Calculated properties

## gas-phase ligand exchange Al(CH3CH(CH3)O)(CH3)2 + Si2H6 → AlH(CH3)2 + CH3CH(CH3)OSiH2SiH3
ωB97X-D3(BJ) results
distance between the Al and O atoms of the reacting bond in the first reactant: 1.70 angstrom
Al–O Mayer bond order in the first reactant (reacting bond): 1.14
net charge on the Al atom in reactant 1 by Hirshfeld partitioning: 0.61 e
bond distance d(Si–H) (reactant 2, reacting bond): 1.49 angstrom
BO_Mayer(Si–H) of the reacting bond in reactant 2: 0.95
Hirshfeld atomic charge of Si at the reaction center in reactant 2: 0.2 e

## bare Cu(111) surface, reaction toluidine → C7H8N* + H* (by C-H scission; toluidine = p-toluidine), 0.88 nm² surface unit cell, gas-phase pressure of 10 Pa
transition-state theory on rev-vdW-DF2//r²SCAN+rVV10 results
remark: this method missed its lab check on sticking probabilities; assumes that the H is carried off
log10 of the net rate per site in s⁻¹ at 150 °C, for this reaction in the absence of competing ones: -4.7
log10 of the net rate per site in s⁻¹ at 250 °C, for this reaction in the absence of competing ones: -4.0
log10 of the net rate per site in s⁻¹ at 350 °C, for this reaction in the absence of competing ones: -3.5
log10 of the net rate per site in s⁻¹ at 450 °C, for this reaction in the absence of competing ones: -3.1

## AlN(0001), with NH2 on three in four of the top Al atoms and NH3 on the rest, reaction N-H* + butanal → N-(butanal·H)*, 1.00 nm² cell, gas at 10 Pa
transition-state theory on HSE06-D3(BJ)//r²SCAN+rVV10 results
remark: r2SCAN+rVV10 missed its lab check on sticking probabilities; a lower, reacted state exists; the polar slab has an unscreened field
E<sub>a</sub>(from adsorbed state, 250 °C) in the Arrhenius rate law: 0.73 eV
log10 of the forward rate constant from the adsorbed state (s⁻¹) at 250 °C: 3.6
log10 of the reverse rate constant in s⁻¹ at 250 °C: 10.6
log10 of the forward turnover frequency in s⁻¹ at 250 °C, neglecting the reverse reaction: -5.0

## gaseous SnO(OH)⁻, singlet, anion of: hydroxooxotin
ωB97X-D3(BJ) results
net Hirshfeld charge on the Sn atom: 0.07 e
Hirshfeld (stockholder) charge of the terminal O directly attached to the central Sn: -0.68 e
OH group charge (Hirshfeld): -0.39 e

## silicon-I, Mn<sub>Si</sub>, charge 0, spin 3/2, about C3v symmetry, nucleus: Si with 4 Si at 2.35 to 2.37 Å, 3.84 Å from the atom with the most spin, mean of 6 alike
r²SCAN on HSE06 geometries results
remark: may be spin-contaminated
Voronoi spin population of the atom: -0.012 electrons

## a bilayer of H-WSTe (Te-W-S from the bottom) on MoSe2 in AbA BcB stacking, sites lettered from the bottom, anions in capitals, strained to a common lattice
rev-vdW-DF2 with spin-orbit coupling results
remark: not checked against measurements
vacuum-aligned VBM (upper-side vacuum as zero, at 0.06 of the Γ-to-K path): -5.950 eV
share of the VBM partial charge density in layer 1 from the bottom: 2 %
share of the VBM partial charge density in layer 2 from the bottom: 98 %
CBM at K vs. vacuum (top surface): -5.401 eV
wavefunction weight on layer 1 from the bottom at the conduction band edge E<sub>c</sub>: 100 %
wavefunction weight on layer 2 from the bottom at the conduction band edge E<sub>c</sub>: 0.00 %

## isolated neutral N–Al diatomic system, head-on impact, CM-frame energies, lowest electronic state obtained
scalar-relativistic r²SCAN results
remark: not checked against measurements
minimum interatomic separation R<sub>min</sub> in a collision at 1 eV: 1.347 angstrom
minimum interatomic separation R<sub>min</sub> in a collision at 3 eV: 1.279 angstrom
minimum interatomic separation R<sub>min</sub> in a collision at 10 eV: 1.142 angstrom
minimum interatomic separation R<sub>min</sub> in a collision at 30 eV: 0.947 angstrom
minimum interatomic separation R<sub>min</sub> in a collision at 100 eV: 0.675 angstrom
minimum interatomic separation R<sub>min</sub> in a collision at 300 eV: 0.4726 angstrom

## pristine anatase TiO<sub>2</sub>(101), ordered monolayer of the alcohol C4H10O (R-OH → RO* + H*, R = butyl, H* on a surface anion), molecular coverage 5.17 nm⁻², 2 per periodic cell
rev-vdW-DF2 results
remark: this kind of calculation missed its lab check; such tilts were far too large; protons moved, so the layer isn't quite the equation's product
mean θ<sub>tilt</sub> (tail axis to surface normal): 28.5 deg

## bare Mo(110) surface, MoCl5 adsorbed, A = 1.12 nm² per cell
transition-state theory on optB88-vdW//r²SCAN+rVV10 results
remark: not checked against measurements; a lower, reacted state exists; its electronic state is in doubt
Arrhenius activation energy of molecular desorption at 250 °C: 6.13 eV
log10 of the molecular desorption rate constant in s⁻¹ at 150 °C: -55.3
log10 of the molecular desorption rate constant in s⁻¹ at 250 °C: -41.3
log10 of the molecular desorption rate constant in s⁻¹ at 350 °C: -31.8
log10 of the molecular desorption rate constant in s⁻¹ at 450 °C: -25.0

## cubic diamond (carbon), La<sub>C</sub>
HSE06 results
remark: not converged with the cell's size; not checked against measurements
no-phonon line energy for hole trapping by the defect in charge state -1: 2.75 eV
relaxation energy for hole capture in charge state -1: 0.38 eV
average vibrational quantum for hole capture by a center of charge -1: 62 meV
lower limit on the Huang–Rhys factor for hole capture by a center of charge -1: 6.2
classical energy barrier for hole capture by multiphonon emission at charge -1: 3.71 eV
luminescence band maximum for radiative capture of a hole by the defect with charge -1: 2.37 eV

## amorphous mixed oxide of indium, gallium and zinc in the atomic proportions 3:1:2, O atom (bonded to 3 In and 1 Zn; 3.80 Å from the defect) at an O vacancy holding one H (charge +1; as H on metal; the missing O was bonded to 2 In, 1 Ga and 1 Zn; nearest metals Zn at 2.0 Å, In at 2.1 Å, Ga at 2.3 Å, In at 2.5 Å and Zn at 3.2 Å)
HSE06 on r²SCAN geometries results
remark: such values missed their lab check; a learned potential made the glass
oxygen-17 quadrupolar coupling C_Q: 2.08 MHz

## bare W(110) surface, reaction B2H6 → H* + B2H5* (dissociative adsorption), A = 1.13 nm² per surface cell
r²SCAN+rVV10 results
remark: not checked against measurements; other bonds change too
reaction energy ΔE, separated reactants → product: -2.39 eV

## pristine Au(111), ordered monolayer of the phosphonic acid C10H6F17O3P (R-PO(OH)2 → RPO3H* + ½ H2, R = 1H,1H,2H,2H-perfluorodecyl), molecular coverage 3.43 nm⁻², 1 per periodic cell
BEEF-vdW on rev-vdW-DF2 geometries results
remark: not checked against measurements; without the herringbone reconstruction
ΔE<sub>rxn</sub> per molecule (vs uncoated surface + gas, negative if favourable): -0.83 eV
work function of the unfunctionalized surface: 5.35 eV

## amorphous mixed oxide of indium, gallium and zinc in the atomic proportions 2:1:1, O atom (bonded to 1 In and 3 Zn; to 1 In and 2 Zn without the defect; 3.60 Å from the defect) at an O vacancy holding one H (charge -1; as H on metal; the missing O was bonded to 3 In and 1 Zn; nearest metals Zn at 1.8 Å, In at 2.2 Å, In at 2.7 Å, In at 2.8 Å and In at 3.4 Å)
r2SCAN results
remark: such values missed their lab check; a learned potential made the glass; it may ionize in a larger cell; metals trap two of the electrons, and in HSE06 such forms are almost never as stable as charge +1
oxygen-17 quadrupolar coupling C_Q: -2.52 MHz
quadrupolar asymmetry parameter η<sub>Q</sub>: 0.83

## pristine Co(0001), surface Co atom (bonded to 9 Co, and to C of the adsorbate; level with the adsorbate-free surface's top heavy atom) beside reacted PhSH (split into C6H5S (on Co) and H (on Co)), at a coverage of 1.19/nm²
r²SCAN ΔSCF on r²SCAN+rVV10 geometries results
remark: its lab check passed, but had no case like this; other products may be lower; about the mean of a spin-split line
Co 2p3/2 binding energy shift relative to the substrate peak: -0.09 eV
Co 2p3/2 CLS in the initial-state approximation, relative to the substrate peak: 0.04 eV
final-state component of the Co 2p3/2 CLS (referenced to the substrate line): -0.13 eV

## the aqueous cleavage of the Si-C bond of Si(CH2SiH3)(OH)2-CH2SiH3 (a cluster model of SiC or SiCO) by HF, 3 further explicit waters, etchant at 1 mol/L, dissociative path
PBE0-D3(BJ)/SMD//B3LYP-D4 results
remark: this method missed its lab check
effective activation Gibbs energy at 25 °C (maximum rise above the lowest preceding minimum, reactants included): 143.3 kJ/mol
log10 of the per-bond transition state theory rate in s⁻¹ at 25 °C in 1 M etchant: -12.3